1. Bi4SiS7 (P-3m1): HSE06+D3 theoretical band gap 0.81 eV
2. Si$_2$CN$_4$ (110) surface (Aea2, No. 41): r²SCAN+rVV10 (remark: perhaps lowered by a distortion) surface energy 1.57 J/m2
3. Fe$_2$SrOS$_2$ (Pmmn, No. 59): DFT (r2SCAN) shear modulus 32 GPa, Young's modulus 82 GPa
4. Ti$_2$GeC MAX phase, spin-orbit: if heavy: isotropic Eliashberg theory in r²SCAN superconducting temperature by isotropic Eliashberg theory 0.2 K [lab value: superconducting temperature = 9.8 K (electrical resistance)]